Simulation summary

crystal	symmetry	case	method	remark	result
Fe2Ni3Al3	Amm2	-	PBEsol+DMFT	-	largest local d moment surviving at long times in the paramagnet 2.278 Bohr magnetons; maximum instantaneous local moment of a d shell 2.562 Bohr magnetons
In3GaTe10	Cm	-	LDA	doubtful: it includes the strain energy of another functional's geometry	formation enthalpy -0.16 eV/atom
Y3PdAl5	P31m	-	GGA-PBEsol	-	density of states within about 0.4 eV of the Fermi energy 0.351 states/eV per atom
Ca3Ir2Zn3	Cmcm	(001) surface, 7.4 Å film	r2SCAN+SOC	-	work function φ 3.90 eV
Li4ZnCdGe2S8	Amm2	-	r²SCAN	-	CBM effective mass 0.32 m_0
W2S3Te	-	two-dimensional (2D) nanosheet	r²SCAN	doubtful	ionization potential (IP) 5.97 eV
Mg4IrPdIn2	P-6m2	neutral vacancy on the Ir sublattice (VIr), 32-atom supercell, referenced to the pure elements	vdW-DF-cx	doubtful: it includes the strain energy of another functional's geometry	formation energy 1.53 eV
Ba3CaTe4	Cmmm	Te-site Cl (ClTe) (next to 5 Ba and 1 Ca), on 1 of 16 sublattice sites	r²SCAN	-	substitutional energy -0.29 eV
Cs2IrOCl5	Cmcm	-	HSE06	-	theoretical VBM–CBM gap 2.76 eV
YAu2GaAl	P4/nmm	neutral vacancy on the Y sublattice (VY), 30-atom supercell, referenced to the pure elements	GGA-PBEsol	doubtful	formation energy 3.76 eV
(11-20)-oriented BeZn3Se4 surface	R3m	film thickness 5.8 Å	r²SCAN	-	ionization potential (IP) 6.04 eV
Co4Pt	I4/m	-	PET-OMat-S (machine-learned potential)	-	volume 11.9 Å³ per atom
(11-20)-oriented MgCd3STe3 surface	P3m1	film thickness 6.7 Å	r²SCAN	-	surface energy γ 0.27 J m⁻²
RuRh2Ga3	P4/mmm	-	HSE06	-	density of states within about 0.4 eV of the Fermi energy 0.193 states/eV per atom
(110)-oriented TiWMoAl surface	F-43m	film thickness 4.4 Å	rev-vdW-DF2	-	work function φ 4.65 eV
Hf4Ni4BiSb3	Fmm2	-	HSEsol	doubtful: the average over energy may be far from the value at the Fermi level itself, and can even change the other way	density of states within about 0.4 eV of the Fermi energy 0.440 states/eV per atom